1. bare Mo(110), surface Mo atom (bonded to H and 10 Mo, and to Si of the adsorbate; level with the adsorbate-free surface's top heavy atom; one of 4 alike) beside the adsorbed product of the step Si2H6 → SiH3* + SiH3*, coverage 0.89 per nm²: r²SCAN ΔSCF on r²SCAN+rVV10 geometries (remark: its lab check passed, but had no case like this; the product may have lower forms) E_B(Mo 3d5/2) (E_F = 0, calibrated to one experimental line) 227.65 eV, ΔBE(Mo 3d5/2) vs. the substrate peak -0.24 eV, initial-state term of ΔE_B(Mo 3d5/2) relative to the substrate line -0.21 eV, Mo 3d5/2 final-state shift vs. the substrate line -0.03 eV